{"compound": "silanol-terminated SiO2 (α-cristobalite, (101) face) with 4.9 single ≡Si–OH sites per nm²", "system": "surface O atom (bonded to Si, and to Al of the adsorbate; 0.3 Å below the adsorbate-free surface's top heavy atom) beside the adsorbed product of the step O-AlMe(OiPr)* + H → O-Al(OiPr)* + CH4 (earlier: AlMe2(OiPr) monomer binds at O-H and loses Me as CH4), θ = 0.61 nm⁻²", "method": "r²SCAN on r²SCAN+rVV10 geometries", "remark": "the product may have lower forms", "ground-state Bader charge of O [e]": -1.64, "net Bader charge of the core-ionized oxygen atom, core-hole charge included [e]": -0.91}